Within HISS, Sr₂ZnGeN [P2₁/m] is found to have an electronic DOS in a window of about ±0.2 eV centered on the Fermi energy of 0.409 states/eV per atom.
A sheet of Al₂Te₅ [C2/m] (1-layer) was studied in HISS+SOC, where its calculated bandgap equals 2.0 eV.
Within r2SCAN+D3(BJ)-ATM, a tellurium-on-selenium substitution (site 3 of 5) in Cd₃Hg₂Se₅ [Cm] (substituted fraction x = 1/15) is found to have an energy of substitution of 0.4 eV.
Co₈FeRu₅Ni₂ [I4̄2m] was studied in PBEsol, where its cell volume per atom equals 11 A^3/atom.
Within PBEsol, the (110) surface of Mg4Au3Ga [P4/mmm] (6.9 Å film) is found to have a work function Φ of 4.1 eV.
Within PET-OMat-S (machine-learned potential), Pb₄Hf₂Ti₂SeO₁₁ [P1] (distant pair) is found to have an E_int of the pair (< 0 for attraction) of 0.383 eV.
A (001)-oriented surface of Hf₆Fe₅Co [Immm] (slab thickness = 13.2 Å) was studied in MACE-MPA-0 (machine-learned potential), where its surface energy equals 1.9 J m-2.
Within rev-vdW-DF2, Fe₈S₄Te₃Se [I4mm] is found to have a calculated bandgap of 0.0 eV.
Au₉CuAg₂ [Cmmm] was studied in PET-OMat-S (machine-learned potential), where its formation energy from the elements equals 0.0 eV/atom.
Within rev-vdW-DF2, a (101̄1)-oriented surface of Pd₂AuSi₄ [R3̄m] (slab thickness = 10.0 Å) is found to have a work function Φ of 4.9 eV.
Within r2SCAN, a neutral gallium vacancy (13-fold site) in BaRhPt₂Ga₄ [R3̄m] (32-atom cell, μi = μi(pure element)) is found to have an E_form of 1.3 eV.
Within HSE06, an iron-on-gallium substitution in AuGa₂Se₄ [P4̄2m] (substituted fraction x = 1/8) is found to have an energy of substitution of 2.3 eV.
Within HSE06, a (110) film of Ir₄Rh₄Ni (~11 Å thick, indexed on the ordered crystal's axes) is found to have a calculated bandgap of 0.0 eV.
K₂SBrCl₅ [I4mm] was studied in r2SCAN, where its formation energy from the elements equals -1.1 eV/atom.
Within MS0, a (010)-oriented surface of Ti₂HgBr₄ [C2/m] (slab thickness = 8.6 Å) is found to have an IP of 4.1 eV.
RhCo₂NiAl₄ [R3̄m] was studied in OFR2, where its electronic DOS in a window of about ±0.2 eV centered on the Fermi energy equals 0.298 states/eV per atom, its degree of spin polarisation around EF equals 42.00 % and its maximum atom-resolved spin moment equals 0.660 Bohr magnetons.
KNbO₃ [Amm2] was studied in SCAN0, where its calculated largest Eg near the Fermi energy equals 4.488 eV and its calculated energy separation between the highest filled and lowest empty states equals 4.488 eV.
A neutral Ir vacancy in ZrIrCuAl [F-43m] (32-atom cell, from the pure elements) was studied in r2SCAN, where its E_form equals 2.5 eV.
Rb2PdO2 [Cmc21] was studied in HSE06, where its calculated bandgap equals 3.1 eV.
Within r2SCAN+D3(BJ)-ATM, a mercury-on-zinc substitution in β-ZnMoO₄ (substituted fraction x = 1/4) is found to have an energy of substitution of 3.1 eV.
An arsenic-on-niobium substitution in InNbO₄ [P2/c] (substituted fraction x = 1/4) was studied in r2SCAN, where its energy of substitution equals 6.1 eV.
Within PBEsol, a zirconium-on-yttrium substitution in Y₂RuFe₃ [P6₃/mmc] (doped with 25% zirconium) is found to have a lattice parameter a of 4.997 Å, a length of lattice vector c of 8.504 Å, an average nearest-neighbor distance at the 16-coordinate dopant site of 2.985 Å and a relative change in mean atomic volume of -1.976 %.
Within LDA, Hf₂NiAsP [P6₃/mmc] is found to have an electronic DOS in a window of about ±0.2 eV centered on the Fermi energy of 0.217 states/eV per atom.
Within LDA, Mg2VO4 [Fd-3m] is found to have an electronic DOS in a window of about ±0.4 eV centered on the Fermi energy of 0.372 states/eV per atom, a degree of spin polarisation around EF of 99.23 % and a maximum atom-resolved spin moment of 0.920 Bohr magnetons.
Within HISS, MoReSe₄ [Pmmn] is found to have a calculated bandgap of 0.0 eV.
A neutral bromine vacancy (site 2 of 2) in Na₂PbMnBr₆ [R3] (30-atom cell, μi = μi(pure element)) was studied in MACE-MPA-0 (machine-learned potential), where its E_form equals 2.1 eV.
The (100) surface of SrAgTeF [P4/nmm] (10.7 Å film) was studied in HISS, where its electron affinity equals 2.3 eV.
Zn₄Se₅O₃ [P4̄3m] was studied in PBEsol, where its formation energy from the elements equals 0.1 eV/atom.
Within PET-MAD-S 1.6 (machine-learned potential), Hg8Zn4Se6Te3S3 [Cm] is found to have a cell volume per atom of 28 A^3/atom.
A (110)-oriented surface of Sc₂RuNi [Fm3̄m] (slab thickness = 8.9 Å) was studied in HISS (remark: doubtful: it includes the strain energy of another functional's geometry), where its surface energy equals 2.0 J m-2.
Within HSE06, Li₃₅CoO₃₆ [R3̄m] is found to have a calculated largest Eg near the Fermi energy of 2.376 eV, a calculated energy separation between the highest filled and lowest empty states of 2.376 eV and a maximum atom-resolved spin moment of 1.933 Bohr magnetons.
InCuFe₂Se₄ [I4̄2m] was studied in r2SCAN+rVV10, where its maximum atom-resolved spin moment equals 3.335 Bohr magnetons.